Computed values

When TlCuHfSe3 in Cmcm is calculated with TM (remark: doubtful: it includes the strain energy of another functional's geometry), the ΔE_f is -0.9 eV atom⁻¹.

We ran PBEsol on Mg2Cd2SSe3 in Amm2 and found that its ΔE_f is -0.9 eV atom⁻¹.

We ran PBEsol on CuWTi2 in P4/mmm and found that its ΔE_f is -0.1 eV atom⁻¹.

We ran r2SCAN on Ba4Te3O in Pm-3m and found that its ΔE_f is -2.0 eV atom⁻¹.

When LaAcCs2Se3S in Pm is calculated with HSE06, the ΔE_f is -2.0 eV atom⁻¹.

We ran r2SCAN on Rb2AuAgS2 in C2/m and found that its ΔE_f is -0.8 eV atom⁻¹.

When AlGaNAs in P3m1 is calculated with r2SCAN, the ΔE_f is -0.5 eV atom⁻¹.

When AlMo5 in Cmmm is calculated with RPA@r2SCAN, the ΔE_f is -0.1 eV atom⁻¹.

When Cu2AgAsTe4 in I-42m is calculated with PBEsol+D3 (remark: doubtful: it includes the strain energy of another functional's geometry), the ΔE_f is 0.1 eV atom⁻¹.

We ran HSE06 on BiScCd2O6 in R3 and found that its ΔE_f is -1.6 eV atom⁻¹.

When GaYF6 in Fm-3m is calculated with r2SCAN, the ΔE_f is -3.7 eV atom⁻¹.

When Au2MgSiSe4 in I-42m is calculated with SCAN, the ΔE_f is -0.4 eV atom⁻¹.